{"formula": "0.25 ML O(fcc)/Ir(111)-(2×2)", "case": "surface Ir atom (bonded to 9 Ir, and to O of the adsorbate; 1.2 Å below the adsorbate-free surface's top heavy atom) beside reacted AlMe2(OiPr) (split into C4H10AlO (on Ir and O) and CH3 (on O)), adsorbed at a surface density of 0.98 × 10¹⁴ per cm²", "xc": "r²SCAN+rVV10", "remark": "other products may be lower", "smallest bonded Ir–Ir distance [angstrom]": 2.67, "longest Ir–Ir bond [angstrom]": 2.80, "Ir(surface)-O(adsorbate) bond distance [angstrom]": 2.15}
{"formula": "bare Rh(111)", "case": "P atom (bonded to 3 H, and to Rh of the surface) of intact adsorbed PH3, coverage 1.01 per nm²", "xc": "r²SCAN ΔSCF on r²SCAN+rVV10 geometries", "remark": "its lab check passed, but had no case like this; at best metastable, as a reacted form is lower", "P 2p3/2 core-level binding energy (CLBE, Fermi-level reference, aligned to one measured peak) [eV]": 130.72}